{"formula": "In3Se4", "sg": "R-3m, no. 166", "xc": "r²SCAN+rVV10", "density [g/cm3]": 6.22, "energy above the convex hull of competing phases [meV atom⁻¹]": 11, "cohesion energy [eV per atom]": 3.34, "electronic DOS g(E_F) [per eV per atom]": 0.14}
{"formula": "BaGa2Al2Se7", "sg": "Pmn21", "xc": "r2SCAN meta-GGA", "density [g/cm3]": 4.58, "energy above the convex hull of competing phases [meV atom⁻¹]": 21, "cohesion energy [eV per atom]": 3.88}
{"formula": "CeCuS2", "sg": "P21/c", "xc": "r2SCAN meta-GGA", "density [g/cm3]": 5.50, "energy above the convex hull of competing phases [meV atom⁻¹]": 8, "cohesion energy [eV per atom]": 5.08}
{"formula": "HfOS", "sg": "I4/m, no. 87", "xc": "r²SCAN+rVV10", "density [g/cm3]": 7.08, "energy above the convex hull of competing phases [meV atom⁻¹]": 100, "cohesion energy [eV per atom]": 6.96}
{"formula": "Te", "sg": "Pm-3m, no. 221", "case": "non-spin-polarized", "xc": "r²SCAN+rVV10", "density [g/cm3]": 6.64, "cohesion energy [eV per atom]": 2.44, "electronic DOS g(E_F) [per eV per atom]": 0.54, "expt.": "Te (P3121): cohesive energy 199 kJ/mol (enthalpy of atomization); Te (hexagonal-rhombohedral, P3121): density 6.24 g/cm³ (293 K)"}
{"formula": "Be7MgTe8", "sg": "P2_13, no. 198", "xc": "r²SCAN+rVV10", "density [g/cm3]": 4.87, "energy above the convex hull of competing phases [meV atom⁻¹]": 29, "cohesion energy [eV per atom]": 3.57}
{"formula": "NiV6Si", "sg": "Pm-3, no. 200", "xc": "r2SCAN meta-GGA", "density [g/cm3]": 6.40, "energy above the convex hull of competing phases [meV atom⁻¹]": 26, "electronic DOS g(E_F) [per eV per atom]": 1.12}
{"formula": "Pt2GeO6", "sg": "Pnnm, no. 58", "xc": "r2SCAN meta-GGA", "density [g/cm3]": 10.01, "energy above the convex hull of competing phases [meV atom⁻¹]": 17, "cohesion energy [eV per atom]": 4.59}
{"formula": "Al4Be3LiB4", "sg": "P-43m, no. 215", "xc": "r2SCAN meta-GGA", "density [g/cm3]": 2.44, "energy above the convex hull of competing phases [meV atom⁻¹]": 58, "cohesion energy [eV per atom]": 4.40, "electronic DOS g(E_F) [per eV per atom]": 0.14}
{"formula": "NiLaC2", "sg": "Amm2, no. 38", "xc": "r2SCAN meta-GGA", "density [g/cm3]": 6.61, "energy above the convex hull of competing phases [meV atom⁻¹]": -33, "cohesion energy [eV per atom]": 6.30, "electronic DOS g(E_F) [per eV per atom]": 0.51}
{"formula": "Be4Zr3Se", "sg": "P-6m2, no. 187", "xc": "r2SCAN meta-GGA", "density [g/cm3]": 5.27, "energy above the convex hull of competing phases [meV atom⁻¹]": -6, "cohesion energy [eV per atom]": 4.91, "electronic DOS g(E_F) [per eV per atom]": 0.29}
{"formula": "K5Ge2Se5", "sg": "P-1, no. 2", "xc": "r²SCAN+rVV10", "density [g/cm3]": 3.29, "energy above the convex hull of competing phases [meV atom⁻¹]": 65, "cohesion energy [eV per atom]": 3.26}